Formula; Space group; Method; Remark; Result
Fe2(PO4)3; R-3c; r2SCAN+U; -; "d ln μ/d ln V of the magnetic moment μ 0.03; incompressibility K 81.6 GPa"
ZnRuNi2C; #123; r2SCAN; -; volume per atom 11.2 Å^3/atom
Sn4PtRhCa2; #38; r2SCAN; metallic, and in good metals electrons carry most of the heat; "B/G 2.10; longitudinal sound velocity 3.92 km s⁻¹; sound velocity vT (shear mode) 2.12 km s⁻¹; average sound speed v_avg 2.36 km s⁻¹; Debye temp. 249 K; κph,min 0.57 W m⁻¹ K⁻¹"
Rh4SiAs3; #6; r2SCAN; -; "44 component of the elastic stiffness tensor in Voigt notation 89.7 GPa; 55 component of the elastic stiffness tensor in Voigt notation 93.6 GPa; 66 component of the elastic stiffness tensor in Voigt notation 82.7 GPa; 15 component of the elastic stiffness tensor in Voigt notation 4.6 GPa; 25 component of the elastic stiffness tensor in Voigt notation 1.2 GPa; 35 component of the elastic stiffness tensor in Voigt notation -8.3 GPa"
Mg4Ni3Sn8; P-4m2; r2SCAN; -; "interband ε2 at 0.5 eV 122; interband ε2 at 0.75 eV 60; interband ε2 at 1 eV 49; interband ε2 at 1.25 eV 38; interband ε2 at 1.5 eV 30; interband ε2 at 2 eV 23"
RuNiSrB2; #119; r2SCAN; -; volume per atom 15.1 Å^3/atom
PdCa2F6; #136; r2SCAN; -; "largest spin magnetic moment in an atom-centered sphere 1.45 μ_B; ΔE (lowest non-altermagnetic order minus lowest altermagnetic order) -1.3 meV per magnetic atom"
Ti3W(PO4)6; R3; r2SCAN; -; "B/G 1.46; longitudinal sound velocity 6.11 km s⁻¹; sound velocity vT (shear mode) 3.66 km s⁻¹; average sound speed v_avg 4.05 km s⁻¹; Debye temp. 506 K; κph,min 1.3 W m⁻¹ K⁻¹"
Al2(SeO3)3·6H2O; #190; r2SCAN+rVV10; -; "mh (∥ ab) 41 m_e; m*h,∥c 5.3 m_e"
AuRbCl2; #166; r2SCAN+rVV10; -; electron effective mass 0.75 m_e
KSbO3-type Ru3Bi3O11; -; r2SCAN; -; "d ln μ/d ln V of the magnetic moment μ 5.82; incompressibility K 154 GPa"
Sn2NiSc2; #12; r2SCAN; -; "bare plasma frequency ωpl 2.60 eV; RMS Fermi velocity 2.65 ×10⁵ m/s; figure of merit ρ0λ 21.7 ×10⁻¹⁶ Ω m²; lowest Drude plasma frequency 2.20 eV; largest principal plasma frequency 2.86 eV; resistivity–mean free path product along the best axis 19.2 ×10⁻¹⁶ Ω m²"